At the HSE06 level, a sheet of WMoSe3Te (remark: doubtful) shows a conduction band minimum below the vacuum level of 3.8 eV.
At the PBE+SOC level, a sheet of germanium telluride (GeTe) shows a conduction band minimum below the vacuum level of 3.4 eV.
At the PBE level, a sheet of WSSe (both in-plane lattice constants changed by +1.6%) (remark: doubtful) shows a conduction band minimum below the vacuum level of 4.4 eV.
At the PBE level, a sheet of CaH2O2 shows a conduction band minimum below the vacuum level of 1.2 eV.
According to r2SCAN, a sheet of SnPt2Te6 has a conduction band minimum below the vacuum level of 4.4 eV.
At the HSE03 level, a sheet of GeSb2STe3 (uniaxial strain of -3% in the sheet plane, transverse to the shortest primitive vector) (remark: doubtful) shows a conduction band minimum below the vacuum level of 4.6 eV.
According to PBEsol, a sheet of LiBiCl4 has a conduction band minimum below the vacuum level of 4.6 eV.
At the LDA level, a sheet of Sb2Ge3O9 (uniaxially strained in-plane by +1.5%, normal to a shortest lattice vector, remaining dimensions unchanged) shows a conduction band minimum below the vacuum level of 2.6 eV.
According to PBEsol, a sheet of lead selenide (PbSe) has a conduction band minimum below the vacuum level of 3.3 eV.
At the PBE level, a sheet of HfSnS4 shows a conduction band minimum below the vacuum level of 6.2 eV.
According to PBE, a sheet of bismuth chloride (BiCl3) (lattice fixed to that of YCl3) has a conduction band minimum below the vacuum level of 4.3 eV.
At the PBEsol level, a sheet of CdSnO2 (on the lattice of PbSnO2) shows a conduction band minimum below the vacuum level of 3.1 eV.
According to LDA, a sheet of copper(I) bromide (CuBr) has a conduction band minimum below the vacuum level of 3.8 eV.
At the LDA level, a sheet of ordered ZrS0.5Se1.5 shows a conduction band minimum below the vacuum level of 5.5 eV.
At the WC level, a sheet of Hf2TiSnS8 (both in-plane lattice constants changed by +3.2%) shows a conduction band minimum below the vacuum level of 5.8 eV.
According to PBEsol, a sheet of molybdenum disulfide (MoS2) has a conduction band minimum below the vacuum level of 4.2 eV.
According to r2SCAN, a sheet of ordered SnS0.5Se1.5 (remark: doubtful) has a conduction band minimum below the vacuum level of 5.2 eV.
At the PBE level, a sheet of platinum disulfide (PtS2) (both in-plane lattice constants changed by +4.8%) shows a conduction band minimum below the vacuum level of 4.8 eV.
According to HSE06, a sheet of Ge2Sb2S5 has a conduction band minimum below the vacuum level of 4.8 eV.
At the HSE06@PBE level, a sheet of tungsten disulfide (WS2) (both in-plane lattice constants changed by +1%) shows a conduction band minimum below the vacuum level of 3.7 eV.
According to PW91, a sheet of Sb4S3SeTe2 (+4% uniaxial strain along a shortest lattice vector, other dimensions held) (remark: doubtful) has a conduction band minimum below the vacuum level of 4.9 eV.
At the PBEsol level, a sheet of InGa5Te6 (both in-plane lattice constants changed by -1.2%) shows a conduction band minimum below the vacuum level of 3.5 eV.
According to PBEsol, a sheet of InS has a conduction band minimum below the vacuum level of 3.9 eV.
According to PBEsol, a sheet of ScSbTe2Se (remark: doubtful) has a conduction band minimum below the vacuum level of 4.6 eV.
According to LAK, a sheet of tungsten ditelluride (WTe2) has a conduction band minimum below the vacuum level of 3.6 eV.
At the PBEsol level, a sheet of ordered InSe0.75S0.25 (both in-plane lattice constants changed by +0.8%) (remark: doubtful) shows a conduction band minimum below the vacuum level of 4.6 eV.
At the LDA level, a sheet of ordered In0.5Ga0.5S (remark: doubtful) shows a conduction band minimum below the vacuum level of 4.6 eV.
According to PBEsol, a sheet of ZrSn3S8 (both in-plane lattice constants changed by -2.4%) has a conduction band minimum below the vacuum level of 5.8 eV.
According to HSE06, a sheet of WMoTe4 has a conduction band minimum below the vacuum level of 3.4 eV.
According to PBEsol, a sheet of thallium iodide (TlI) (both in-plane lattice constants changed by +1.5%) has a conduction band minimum below the vacuum level of 2.7 eV.
According to PBE, a sheet of HfZrS2Se2 (-2% biaxial strain in its plane) has a conduction band minimum below the vacuum level of 5.3 eV.
At the PBE+rVV10L level, a sheet of WMoS2Se2 (both in-plane lattice constants changed by +0.8%) (remark: doubtful) shows a conduction band minimum below the vacuum level of 3.9 eV.